1. amorphous HfO₂ surface bearing 6.7 OH groups per nm², reaction HfCl4 → HfCl3* + Cl* at a full inhibitor layer of butyl(dimethylamino)dimethylsilane (bound by SiMe2(nBu)(NMe2) + H* → SiC6H15* + C2H7N; 2.5 per nm²), less one molecule per cell,, 10 Pa gas pressure, 1.19 nm² cell: transition-state theory on ωB97M-V//r²SCAN+rVV10 (remark: not checked against measurements; an unconfirmed saddle; one patch of a glass that a learned potential made; with estimated vibrations) log10 of the surface reaction rate constant relative to the adsorbed state, k in s⁻¹, T = 250 °C -2.7